compound  case  functional  remark  shortest bond from adsorbate Cl to surface Y [Å]  shortest bond from adsorbate F to surface Y [Å]
ClF₃ on bare C-type (bixbyite) Y₂O₃(111)  coverage 0.52 per nm², reacted: split into F2Cl (on Y) and F (on Y), 1 Cl-F bond opened  r2SCAN+rVV10  the gap nearly closes, so it's sensitive to the cell and method  2.84  2.29